compound  symmetry  system  functional  E$_{form}$ [eV]
Cu3POSe3  Cm  neutral Cu vacancy, Cu-rich  r²SCAN  -0.53
Ti4SiN3  P63/mmc  neutral N vacancy, N-rich  r²SCAN  2.99
chalcopyrite silver indium telluride  -  neutral Ag-site vacancy ($\mathrm{V_{Ag}}$), Ag-rich  r²SCAN  0.56
Ba$_3$MgCdSb$_2$Te$_2$  R3m  neutral Te-site vacancy ($\mathrm{V_{Te}}$), Te-rich  r2SCAN+rVV10  4.34
MnCo$_4$Al$_5$  R$\bar{3}$m  neutral Mn-site vacancy ($\mathrm{V_{Mn}}$), Mn-rich  r²SCAN  0.25
ScHf$_5$N$_5$  C2/m  neutral N-site vacancy ($\mathrm{V_{N}}$), N-rich  r²SCAN  4.00
Mg$_2$Ni$_3$Pt  P6$_3$/mmc  neutral Mg-site vacancy ($\mathrm{V_{Mg}}$), Mg-rich  r²SCAN  2.28
Nb4AlC2  Cmcm  neutral Al vacancy, Al-rich  r²SCAN  2.11
Pd$_5$Se$_4$  P2$_1$/c  neutral Se-site vacancy ($\mathrm{V_{Se}}$), Se-rich  r²SCAN  1.84
SiAs2O7  P21  neutral O vacancy, O-rich  r²SCAN  1.85
CuHgZn2InS5  P1  neutral Cu vacancy, Cu-rich  r²SCAN  0.90
Hf$_2$CN  R$\bar{3}$m  neutral N-site vacancy ($\mathrm{V_{N}}$), N-rich  r²SCAN  3.61